W₂Ir₃Co₃ in P6̄m2 (-1.5% biaxial strain parallel to (112̄0)) was studied in DFT-PBEsol, where its volume equals 12.7 Å³/atom.
Within r²SCAN+D3(BJ), CH₃SnNO in Pnma is found to have a volume of 13.7 Å³/atom.
AlB₂ in P6/mmm (uniaxially strained by +2% along [11̄00]) was studied in DFT (LDA), where its volume equals 8.4 Å³/atom.
MoAu₄ in C2/m (-1% biaxial strain parallel to (010)) was studied in PET-OMat-S (machine-learned potential), where its volume equals 17.4 Å³/atom.